Simulation summary

According to r2SCAN meta-GGA, Zr2AuAl [Pmmm] has a field gradient Vzz (Au) of -19.0 ×10²¹ V/m² and a field gradient's asymmetry (Au) of 0.95.